## HF assisted by trifluoroacetic acid at T = 230 °C and P = 20000 Pa
PySCF (B3LYP, small basis) results
remark: the pressure is the additive's, beside 1,000 Pa of HF
helper's saddle-point energy on nitride: -0.44 eV
helper-mediated fraction of the overall rate on nitride: 0.97
decimal logarithm of the rate of nitride etching in nm per minute: -0.82
log10 of the selectivity toward nitride: 3.53